First-principles data

Within r2SCAN, Zr3AuO in Cmcm is found to have a cell volume per atom of 17.5 Å^3/atom.
Within r2SCAN, CsCu2TaSe4 in Ama2 is found to have a shear elastic modulus of 10 GPa and a Young's modulus of 26 GPa.